## cubic intermetallic Nb6RhAu (No. 200)
r2SCAN results
density: 10.23 g/cm³
energy above competing phases: -1 meV/atom
cohesive energy: 6.15 eV/atom
states at Fermi level: 0.87 per eV per atom

## anti-ReO3 Cu3N
r2SCAN results
density: 6.26 g/cm³
energy above competing phases: 242 meV/atom
cohesive energy: 3.88 eV/atom
experimental value: density = 5.84 g/cm³ (298 K)

## triclinic calcium yttrium oxide Ca7Y2O10 (No. 2)
r2SCAN results
density: 3.73 g/cm³
energy above competing phases: 58 meV/atom
cohesive energy: 6.03 eV/atom

## rhombohedral BiMnTe2I (No. 160)
r2SCAN+rVV10 results
density: 6.55 g/cm³
energy above competing phases: 18 meV/atom
cohesive energy: 2.96 eV/atom